DFT results

Calculations on wurtzite ZnO with 4.17% Na and 4.17% In on the cation sublattice (zero pressure, one Zn₄₄Na₂In₂O₄₈ SQS) with LDA (remark: not checked against measurements) yield an ε_⊥^S (static, E ⊥ c) of 9.52 and an ε_33^S (static) of 10.42. Calculations on w-Al₀.₈₃Sc₀.₁₇N:Gd with Gd at 8.33% of cation sites (zero pressure, one Al₃₆Sc₈Gd₄N₄₈ SQS) with HSE yield an ε_⊥^S (static, E ⊥ c) of 9.22 and an ε_33^S (static) of 12.10. With r2SCAN+rVV10, we obtain for wurtzite AlN with 8.33% Mg and 8.33% Zr on the cation sublattice ((0001) film, in-plane biaxial strain +1%, a single quasi-random Al₄₀Mg₄Zr₄N₄₈ configuration) (remark: not checked against measurements) an ε_⊥^S (static, E ⊥ c) of 8.75 and an ε_33^S (static) of 11.50. Calculations on wurtzite AlN with 8.33% Zn and 8.33% Zr on the cation sublattice ((0001) film, in-plane biaxial strain +1%, a single quasi-random Al₄₀Zn₄Zr₄N₄₈ configuration) with r2SCAN+rVV10 (remark: not checked against measurements) yield an ε_⊥^S (static, E ⊥ c) of 9.01 and an ε_33^S (static) of 12.00. With LDA, we obtain for w-AlN:Gd with Gd at 33.3% of cation sites ((0001) film, in-plane biaxial strain -3%, a single quasi-random Al₃₂Gd₁₆N₄₈ configuration) (remark: not checked against measurements) an ε_⊥^S (static, E ⊥ c) of 11.61 and an ε_33^S (static) of 12.92. Calculations on B4 ZnO with 2.08% S occupancy of the anion site (unstrained Zn₄₈O₄₇S supercell) with r2SCAN+rVV10 (remark: not checked against measurements) yield an ε_⊥^S (static, E ⊥ c) of 8.79 and an ε_33^S (static) of 9.61. Calculations on wurtzite Al0.67Sc0.33N with Y on 8.33% of the cation sites (stress-free, one quasi-random Al28Sc16Y4N48 cell) with LDA yield an ε_⊥^S (static, E ⊥ c) of 10.48 and an ε_33^S (static) of 14.86. Calculations on w-ZnO:Ca with Ca at 25% of cation sites ((0001) film, in-plane biaxial strain -1%, a single quasi-random Zn₃₆Ca₁₂O₄₈ configuration) with r²SCAN (remark: not checked against measurements) yield an ε_⊥^S (static, E ⊥ c) of 8.29 and an ε_33^S (static) of 9.87.